First-principles data

Within GGA-PBEsol, CdMgTe4Zn2 in Pmm2, orthorhombic is found to have an average volume per atom of 31.4 A^3/atom.
The (11-20) surface of CdBeSeTe in P3m1 (12.5 Å film) was studied in PBE0@PBE, where its calculated band gap equals 2.99 eV.